DFT results

Calculations on Pb on Ge's site in diamond-cubic Ge in Fd-3m (neutral) with r²SCAN yield an off-center displacement of Pb of 0.01 Å.